DFT results

## reaction MoCp2Cl2* → Mo(cyclo[CCHCHCHCH])CpCl2* + H* on Mo(110) precovered with 14.3 Al per nm², A = 1.75 nm²
harmonic transition-state theory on r2SCAN+rVV10//rev-vdW-DF2 results
remark: the same calculation in rev-vdW-DF2 missed its lab check on clean surfaces' barriers; may be too fast, as any rise to the separated fragments isn't counted
log10 of the forward rate constant in s⁻¹ (200 °C): 8.8
log10 of the forward rate constant in s⁻¹ (300 °C): 9.3
log10 of the forward rate constant in s⁻¹ (400 °C): 9.7
log10 of the reaction probability per collision from the gas (300 °C): 0.0

## gas-phase protolysis MoCp2Cl2 + N2H4 → Mo(NH2NH)CpCl2 + CpH
r2SCAN-D4//ωB97X-D3(BJ) results
remark: the same calculation in ωB97M-V missed its lab check on activation energies; a far lower saddle may exist
activation enthalpy at 298 K (from separated reactants, singlet path): 47.5 kJ/mol

## quartz (silica) (P3$_{2}$21), Mg–vacancy complex (Mg$_{Si}$–V$_{O}$), spin-polarized, total moment 1 μB at charge state -1 and 0 μB at charge state -2, not the lowest-energy structure but a metastable one at charge state -2
HSE06 hybrid DFT results
remark: such energies were too low in their lab check
vertical emission energy if radiative (electron capture at charge -1): 0.63 eV
vertical photoionization energy (electron release from charge -2): 4.19 eV
vertical emission energy if radiative (hole capture at charge -2): 3.63 eV
vertical photoionization energy (hole release from charge -1): 7.19 eV

## (0001)-oriented wurtzite AlN between short-circuited (110)-oriented RhAl electrodes, 8 cation planes thick, CsCl-type RhAl strained to fit the film, abrupt single-domain model, polarized from bottom to top, with one N moved from the film's outermost layer into the electrode at the top interface, one per 83 Å², neutral cell, planes counted from the interface that the polarization points away from
r2SCAN+rVV10 results
remark: not checked against measurements; the electrode is strained by up to 6.4%
density of states at the Fermi level in cation plane 7: 0.0044 per eV per cation
density of states at the Fermi level in cation plane 8: 0.015 per eV per cation

## amorphous Al2O3 with 7.2 F per nm², O atom (bonded to H and O; donating an H bond to F) of intact adsorbed H2O2, coverage 0.90 per nm²
PBEsol ΔSCF on r2SCAN+rVV10 geometries results
remark: not checked against measurements; one small patch, and a learned potential made the glass; the surface is metastable, as it has a lower form; a bond of the surface opens; less sure, as electrons probably drifted into a level that the hole pulls down
core-level O 1s binding-energy shift (relative to O bonded to H and O in gaseous H2O2): 0.03 eV

## the gas-phase abstraction Pt(CH3)2(cod) + Br → Pt(CH2)(CH3)(cod) + HBr, cod: 1,5-cyclooctadiene
ωB97M-V//ωB97X-D3(BJ) results
Eckart tunneling factor at the highest transition state (100 °C): 1
Eckart tunneling factor at the highest transition state (200 °C): 1
Eckart tunneling factor at the highest transition state (300 °C): 1
Eckart tunneling factor at the highest transition state (400 °C): 1

## amorphous In-Ga oxide (In:Ga = 1:2), O atom (bonded to 1 In and 2 Ga; 3.62 Å from the defect) at an O vacancy holding two H (charge +2; as one H on metal and a hydroxyl; the missing O was bonded to 1 In and 2 Ga; nearest metals Ga at 1.9 Å, In at 2.2 Å, Ga at 2.5 Å, Ga at 2.8 Å and Ga at 3.6 Å)
LAK on r2SCAN geometries results
remark: such values missed their lab check; a learned potential made the glass
quadrupole coupling C_Q of ¹⁷O: 4.46 MHz

## CoCl$_{2}$ (bulk) (R-3m), etch reaction CoCl2(s) + H2O(g) → CoCl(OH)(g) + HCl(g)
RPBE//r2SCAN+rVV10 results
remark: only r2SCAN+rVV10 has a lab check's verdict
overall reaction energy per atom removed: 1.54 eV